DFT results

AgCuMgF6 (space group P-31c, no. 163) was studied in r²SCAN, where its F_vib(50 K) equals 49 meV atom⁻¹, its F_vib(100 K) equals 47 meV atom⁻¹, its F_vib(200 K) equals 34 meV atom⁻¹, its F_vib(298 K) equals 13 meV atom⁻¹, its F_vib(600 K) equals -93 meV atom⁻¹ and its F_vib(1000 K) equals -290 meV atom⁻¹.